Computed values

Within HSE06@PBE, ZnO in F-43m (+3% uniaxial strain along [111]) is found to have a calculated lowest direct bandgap of 2.365 eV. Experimentally, unstrained ZnO (zinc blende, F-43m) has a band gap of 3.27 eV.